First-principles data

## BiSbSe2Te, isolated sheet, ε_biax = +1% in plane
SCAN results
ionization potential: 5.90 eV